Calculated properties

[DFT-HSE06] ordered AgAl0.5Ga0.5STe (C2, no. 5): mixing enthalpy with respect to I212121 AgGaSTe and I212121 AgAlSTe = 0.583 meV/atom